Crystal, Symmetry, Case, Method, Remark, Calculated band gap [eV]
LuScCF2, "C2/m, #12", -, DFT (LDA), -, 0.74
PtInSn, "F-43m, #216", -, DFT (LDA), -, 0.00
Ti2V, "P-3m1, #164", -, DFT (PBEsol), -, 0.00
CaLa2Zn, "P4/mmm, #123", (100) plane strained biaxially by -1.6%, MS-PBEl, -, 0.00
PtPdSn, "C2/m, #12", -, optB86b-vdW, -, 0.00
SnGeSi6, R3m, -, DFT (r2SCAN), -, 0.42
ScAlN2, "P-4m2, #115", (001) plane strained biaxially by +1%, DFT (r2SCAN), -, 2.49
AgCu2AsTe4, "I-42m, #121", -, hybrid DFT (HSE06), doubtful, 0.21
Li2CdSiSe4, I-4, -, DD-RSH-CAM, -, 4.06
GaAlAsBi, "Pmc2_1, #26", lattice parameters set to GaAlAsSb values, TPSS, -, 0.00
YbNi4Zn, "F-43m, #216", -, hybrid DFT (HSE06), -, 0.00
AgPbTeF, "P4/nmm, #129", under an applied pressure of 6 GPa, DFT (r2SCAN), -, 1.08
K4LiI5, "R-3m, #166", -, EV93, -, 4.61
Ti2Mo2S5Se3, "P3m1, #156", "[11-20], [1-100] shear strain component = +1.12%", r²SCAN+D3(BJ), -, 0.00
Sr5Se4Te, "I4/m, #87", -, DFT (PBEsol), -, 1.91
YSc5Se3S3, "Cm, #8", -, r²SCAN+rVV10, -, 0.00
BaMgSiSn2, I-4m2, on the lattice of BaMgGaSn2, PBEsol+SOC, -, 0.00
Sb4Se3, "R-3m, #166", -1% axial strain in the [1-100] direction, DFT (r2SCAN), -, 0.00
Co5Ni, "P4/mmm, #123", lattice parameters set to Rh5Ni values, hybrid DFT (HSE06), -, 0.00
Mg3Te2S, Cc, +1.5% biaxial strain in the (001) plane, M05-2X, -, 5.02
ScHfZr3, "Cm, #8", (001) plane strained biaxially by +0.8%, vdW-DF2, -, 0.00
magnesium metaphosphate, "P-31m, #162", lattice parameters set to MgAs2O6 values, HSE12s, -, 6.10
InGaSe2, "Pmn2_1, #31", -, DFT (PBEsol), -, 0.61
AgCr2BiF8, "I422, #97", -, DFT (r2SCAN), -, 2.07
Sn2Si5C, "Cmm2, #35", -, TASK, -, 0.00
AlBiSe, P21/m, +2.4% uniaxial strain along [010], HSE06+D3(BJ), -, 0.98
Ti2TaCu3, "Pmmm, #47", lattice parameters set to Ti2TaAl3 values, hybrid DFT (HSE06), -, 0.00
NaBiSe2, "R3m, #160", -, M06-SX, -, 1.67
HfFeNiSi2, "I-4m2, #119", "-2.4% strain along the [001] axis, no transverse cell relaxation", hybrid DFT (HSE06), -, 0.00
KLiTa2O6, "Pmm2, #25", -, hybrid DFT (HSE06), -, 3.63
VRh3Ga2, "P4/mmm, #123", -, mBEEF, -, 0.00
Na3HgF6, "R3, #146", under an applied pressure of 12 GPa, hybrid DFT (HSE06), "doubtful: a missing or small moment may come from starting with too little spin, or none", 0.00